{"compound": "SnSiC4N8", "space_group": "P-43m", "method": "PET-MAD-S 1.6 (machine-learned potential)", "remark": "doubtful: the cell and its end members may not have kept one structure", "SiC2N4–SnC2N4 mixing energy (Pn-3m endmembers as reference) [meV per atom]": 1.134}